ωB97X-D3(BJ) run on gaseous GaMe2(O2CH)⁻, doublet, rearranged, anion of: (formato)dimethylgallium finished: zero point energy (ZPE) = 2.542 eV
ωB97X-D3(BJ) run on gaseous CrS⁺, quartet, cation of: chromium monosulfide finished: zero point energy (ZPE) = 0.025 eV, vibrational frequency (harmonic) = 397 cm^-1
ωB97X-D3(BJ) run on gaseous SbF4⁻, singlet, anion of: antimony tetrafluoride finished: zero point energy (ZPE) = 0.194 eV, lowest normal-mode frequency (harmonic) = 113 cm^-1, highest vibrational frequency in the harmonic approximation = 604 cm^-1
ωB97X-D3(BJ) run on gaseous MoOCl4⁺, doublet, cation of: tetrachlorooxomolybdenum finished: zero point energy (ZPE) = 0.257 eV, lowest normal-mode frequency (harmonic) = 54 cm^-1, highest vibrational frequency in the harmonic approximation = 1172 cm^-1
ωB97X-D3(BJ) run on gaseous GeH2(NH3)⁻, doublet, in loosely held pieces, anion of: amminedihydridogermanium finished: zero point energy (ZPE) = 1.269 eV, lowest normal-mode frequency (harmonic) = 53 cm^-1, highest vibrational frequency in the harmonic approximation = 3595 cm^-1
ωB97X-D3(BJ) run on gaseous AlH2(SiH3), name: dihydrido(silyl)aluminium finished: zero point energy (ZPE) = 1.016 eV, lowest normal-mode frequency (harmonic) = 3 cm^-1, highest vibrational frequency in the harmonic approximation = 2231 cm^-1
ωB97X-D3(BJ) run on gaseous Ge2H6⁻, doublet, anion of: digermane (remark: the ion is at best metastable) finished: zero point energy (ZPE) = 1.117 eV, lowest normal-mode frequency (harmonic) = 134 cm^-1, highest vibrational frequency in the harmonic approximation = 1992 cm^-1
ωB97X-D3(BJ) run on gaseous AsH(iPr)⁻, singlet, anion of: hydrido(isopropyl)arsenic finished: zero point energy (ZPE) = 2.717 eV